Simulation summary

## lonsdaleite-type tin, under biaxial strain of -1% in the (0001) plane
vdW-DF2 results
remark: without LO-TO splitting
highest zone-center phonon: 166 cm⁻¹
measured: Sn (β-Sn, I41/amd): highest zone-centre phonon = 126.6 cm⁻¹ (Γ5 mode, zero-pressure value of fit to pressure data, Raman spectroscopy)

## Tl2Ti2O7 in C2/m
N12 results
remark: doubtful
hole mass (harmonic mean over directions): 1.499 m_e

## SrIr2B2N in I4/mmm, P = 5 GPa
r²SCAN+SOC results
volume: 12.4 Å³ per atom

## HfZrAg in I4mm
LDA results
volume: 19.6 Å³ per atom

## Sc2H2FBr3 in P3m1
rVV10 results
lowest optical phonon at the zone centre (negative if imaginary): 22.43 cm⁻¹

## MnFe2Si in Fm-3m, [110], [001] shear strain component = +1.2%
v2-sregTM results
magnetic moment: 0.75 μB per atom
measured: unstrained MnFe2Si (L2_1, Fm-3m): saturation moment per atom = 0.6 μB (5 K, bulk, prepared at 900 C)

## NiSn2 in R-3m, using the AuSn2 cell parameters
r²SCAN results
remark: doubtful
mean Fermi velocity: 7.707 10⁵ m/s

## In5AlP6 in P3m1
r²SCAN+SOC results
electron effective mass: 0.11 electron masses

## SrAuZn2Ge in I4mm
HSE results
calculated band gap: 0.00 eV

## Ca4PbO5 in I4, using the Sr4PbO5 cell parameters
GGA-PBEsol results
calculated band gap: 2.79 eV

## V2CuAl in I4/mmm
GGA-PBEsol results
remark: without LO-TO splitting
highest zone-center phonon: 376 cm⁻¹

## Sn4Ge in I4/m
HSE results
calculated band gap: 0.00 eV